DFT results

At the PBE0-D3(BJ)//ωB97X-D3(BJ) level, the entrance-channel complex of the gas-phase IrCl3 + H → IrCl2 + HCl abstraction (quartet spin state) (remark: not checked against measurements; strong spin-orbit coupling is left out) shows a ΔH_298 with respect to the isolated reactants of -217.3 kJ mol⁻¹.

At the PBE0-D3(BJ)//ωB97X-D3(BJ) level, the product complex of the gas-phase ligand exchange TaCl5 + Al(N(CH3)2)3 → Ta(N(CH3)2)Cl4 + Al(N(CH3)2)2Cl (total electron spin 0) (remark: not checked against measurements) shows a ΔH_298 with respect to the isolated reactants of -220.7 kJ mol⁻¹.

At the ωB97M-V//ωB97X-D3(BJ) level, the entrance-channel complex for gas-phase formation of Hf(SiCl3)Cl3 from HfCl4 and SiCl2 by insertion (total electron spin 0) (remark: not checked against measurements) shows a ΔH_298 with respect to the isolated reactants of -69.7 kJ mol⁻¹.

At the PBE0-D3(BJ)//ωB97X-D3(BJ) level, the product complex of the gas-phase silylation Al(N(CH3)2)3 + SiH4 → Al(N(CH3)2)2(SiH3) + HN(CH3)2 (singlet) (remark: not checked against measurements) shows a ΔH_298 with respect to the isolated reactants of -45.2 kJ mol⁻¹.

At the PBE0-D3(BJ)//ωB97X-D3(BJ) level, the exit-channel complex of the gas-phase InF3 + SiCl3 → InF2 + SiCl3F abstraction (doublet spin state) (remark: not checked against measurements) shows a ΔH_298 with respect to the isolated reactants of -232.1 kJ mol⁻¹.

According to PBE0-D3(BJ)//ωB97X-D3(BJ), an intermediate in the gas-phase ligand-exchange reaction IrF6 + BH3 → IrHF5 + BH2F (quartet, whose only reacting bonds are the old Ir-F and the new B-F) (remark: not checked against measurements; strong spin-orbit coupling is left out) has a ΔH_298 with respect to the isolated reactants of -62.8 kJ mol⁻¹.

At the r2SCAN-D4//ωB97X-D3(BJ) level, the reactant complex of the gas-phase reaction Hf(CH3O)(MeCp)2(CH3) + C6H5OH → Hf(OC6H5)(CH3O)(MeCp)2 + CH4 (singlet; second reactant: a molecular model of a phenolic hydroxyl; surface modeled: an oxidised carbon mask, or a resist) (remark: not checked against measurements) shows a ΔH_298 with respect to the isolated reactants of -39.1 kJ mol⁻¹.

According to r2SCAN-D4//ωB97X-D3(BJ), the reactant complex (RC) for the ligand-exchange reaction NbF5 + SiH(CH3)3 → NbHF4 + SiF(CH3)3 in the gas phase (total electron spin 0) (remark: not checked against measurements) has a ΔH_298 with respect to the isolated reactants of -37.5 kJ mol⁻¹.